First-principles data

Crystal & System & Theory & Remark & Bond length P-H (at the defect) [Å] \\
\hline
beta-silicon carbide & phosphorus–hydrogen complex ($\mathrm{P_{Si}}$–$\mathrm{H_{i}}$), 3C, Q = 0 e, C3v geometry & PBEsol at r2SCAN's lattice & the defect has a further local mode, which wasn't calculated & 1.759 \\